Computed values

| Formula | Case | Method | Voronoi atomic spin population ρ [electrons] | s contribution to the site's PAW-sphere spin magnetisation [electrons] | l = 1 component of the spin population in the atom's PAW sphere [electrons] | Nd↑ − Nd↓ in the atom's PAW sphere [electrons] |
|---|---|---|---|---|---|---|
| Si | substitutional Cd, charge +1, spin 3/2, about Td symmetry, nucleus: Si with 4 Si at 2.35 to 2.36 Å, 5.97 Å from the atom with the most spin, mean of 12 alike | hybrid DFT (HSE06) | 0.036 | 0.002 | 0.015 | 0.001 |